## diamond (C), substitutional oxygen (OC), q = -2, point group Cs, approximately C_2v
RPBE at r²SCAN's lattice results
average distance between the defect O atom and 2 neighboring C atoms: 1.383 Å